Simulation summary

1. amorphous HfO2, reaction Hf-O + CH3OH → Hf-OCH3 + H-O of one molecule with one Hf-O bond, at one 1.92 Å bond picked for a low transition state, with the attacked Hf bonded to 7 O, and the leaving O to 2 Hf at an angle of 113° to the bond: PBE0-D3(BJ) on r2SCAN+rVV10 geometries (remark: a learned potential made the glass; the molecule falls apart with no barrier; the attacked bond doesn't fully break) computed gap of the cell at Γ (in the product) 6.43 eV
2. vitreous Nb2O5, reaction Nb-O + H2O → Nb-OH + H-O of one molecule with one Nb-O bond, one bond selected for low TS and product energies, r = 1.86 Å, CN(attacked Nb) = 5 O, CN(leaving O) = 2 Nb, angle at the leaving atom 110°: r2SCAN+rVV10 (remark: a learned potential made the glass) computed gap of the cell at Γ (before the molecule comes) 3.10 eV, computed gap of the cell at Γ (with the molecule beside it, before it reacts) 3.06 eV
3. BSG dielectric containing four boron atoms per 15 silicon atoms (represented by Si30B8O72), reaction B-O + NH3 → B-NH2 + H-O of one molecule with one B-O bond, one bond chosen for product stability, 1.37 Å long, coordination 3 O at the attacked B and 2 B at the leaving O, angle at that O 130°: PBE0-D3(BJ) on r2SCAN+rVV10 geometries (remark: the glass is a bond-switching model) computed gap of the cell at Γ (before the molecule comes) 8.28 eV, computed gap of the cell at Γ (with the molecule beside it, before it reacts) 7.52 eV, computed gap of the cell at Γ (at the transition state) 6.81 eV, computed gap of the cell at Γ (in the product) 7.05 eV
4. borophosphosilicate glass with three B and two P to 14 Si (modelled as Si28B6P4O75), reaction B-O + HCl → B-Cl + H-O of one molecule with one B-O bond, at one 1.36 Å bond picked as typical, with the attacked B bonded to 3 O, and the leaving O to 1 B and 1 Si at an angle of 137° to the bond: r2SCAN+rVV10 (remark: the glass is a bond-switching model) computed gap of the cell at Γ (before the molecule comes) 5.71 eV, computed gap of the cell at Γ (with the molecule beside it, before it reacts) 5.80 eV